Simulation summary

Compound & Symmetry & Theory & Result \\
\hline
InRh₂Si & Cmcm & r2SCAN & average Bader volume per Rh atom 17.2 Å3; average Bader volume per In atom 15.3 Å3; average Bader volume per Si atom 10.4 Å3 \\
CaAu5Zn2 & Immm & r2SCAN & average Bader volume per Ca atom 14.4 Å3; average Bader volume per Au atom 22.7 Å3; average Bader volume per Zn atom 13.2 Å3 \\